BiCd2PaO6 (bismuth cadmium protactinium oxide) in R3, rhombohedral was studied in r2SCAN meta-GGA, where its energy above hull equals 71 meV/atom, its cohesive energy equals 4.92 eV/atom, its density equals 8.41 g/cm³ and its formation energy with spin-orbit coupling equals -2.096 eV/atom.